Calculated properties

Formula	Symmetry	Theory	Remark	Energy relative to the composition-weighted average of BiSI and BiSeI in their Pnma forms [meV atom⁻¹]
Bi₂SeSI₂	Pmc2₁, No. 26	DFT (PBEsol)	doubtful: the cell and its end members may not have kept one structure	3.345